DFT results

HSE run on Ge₆SiC (R3m), uniaxial strain ε = -1% along [0001] finished: calculated energy band gap = 0.0 eV
HSE run on CsZn₄Bi₃ (P4/mmm) finished: DOS near EF (about ±0.2 eV) = 0.107 states/eV per atom, Voigt–Reuss–Hill shear modulus = 10.11 GPa, VRH Young's modulus = 26.50 GPa, elastic constant C11 = 46.51 GPa, elastic constant C12 = 20.08 GPa, elastic constant C13 = 13.49 GPa
HSE run on MgAgScTe₃ (Cm) finished: E_f = -0.9 eV/atom
HSE run on Ca₄SeS₅ (Cm), in the Ba₄SeS₅ lattice (remark: doubtful: a control may not isolate what it is meant to, or may not be quite as described) finished: calculated energy band gap = 2.7 eV
GGA-PBEsol run on gadolinium orthogallate (C2/m) finished: me* = 0.45 m₀
PET-MAD-S 1.6 (machine-learned potential) run on Ti₃Mo₃Au₂ (R32) (remark: without LO-TO splitting) finished: maximum zone-center phonon frequency (no LO-TO splitting) = 282 cm⁻¹
GGA-PBEsol run on MgBi₄O₈ (P1̄), +2% (001) biaxial strain, out-of-plane dimension fixed (remark: without LO-TO splitting) finished: maximum zone-center phonon frequency (no LO-TO splitting) = 514 cm⁻¹
r²SCAN run on InGaN₂ (P3m1), at 1.5 GPa finished: change in cell volume = -0.914 %
GGA-PBEsol run on Mg₂CdHgTe₄ (P3m1), +2% (0001) biaxial strain, out-of-plane dimension fixed finished: strain energy = 7.241 meV atom⁻¹, ⟨σ∥⟩ (tension positive) = 1.642 GPa
GGA-PBEsol run on TiVInC (P6̄m2) finished: E_f = -0.6 eV/atom
GGA-PBEsol run on magnesium germanium nitride (P3m1) (remark: without LO-TO splitting) finished: maximum zone-center phonon frequency (no LO-TO splitting) = 817 cm⁻¹
LDA run on LaAlTe₂ (Pm), uniaxial strain ε = -1.2% along [001] finished: calculated minimum direct energy gap = 0.392 eV
HSE run on Nb₄Ru₂Mo₃ (P3̄m1) (remark: doubtful: it includes the strain energy of another functional's geometry) finished: E_f = -0.2 eV/atom
SOGGA11-X run on GeSi₃ (P6̄m2), -1% isotropic strain within the (0001) plane finished: calculated minimum direct energy gap = 3.304 eV
PBEsol+D3(BJ) run on GeSi₇C₈ (F4̄3m) (remark: doubtful: it includes the strain energy of another functional's geometry) finished: E_f = -0.2 eV/atom
r2SCAN+rVV10 run on SrLaAg₂Sb₂ (P3̄m1) finished: calculated energy band gap = 0.0 eV
LAK run on Ba4MgIn (P4/mmm) (remark: doubtful) finished: DOS near EF (about ±0.2 eV) = 0.778 states/eV per atom
HSE06+D3(BJ) run on 3R-gallium selenide (remark: doubtful: it includes the strain energy of another functional's geometry) finished: structural energy difference relative to the P63/mmc form = -0.21 meV atom⁻¹
r²SCAN run on Ta₂V₂C₃ (R3m) (remark: doubtful) finished: room-temperature resistivity = 127 micro-ohm cm
r²SCAN run on Cu₄SnSb (R3̄m) finished: lowest ω_opt(Γ) (< 0 if imaginary) = 19.65 cm⁻¹
rev-vdW-DF2 run on ZnTeO₄ (P2/c) finished: calculated energy band gap = 1.1 eV
v2-sregTM run on LiK₂AgO₂ (I4/mmm) finished: me* = 1.01 m₀
r²SCAN run on Ru₂AgCu₃ (Amm2), at 3 GPa finished: volume = 13 Å³/atom
r²SCAN run on K₂Li₂ZrSe₄ (C222) finished: εs = 11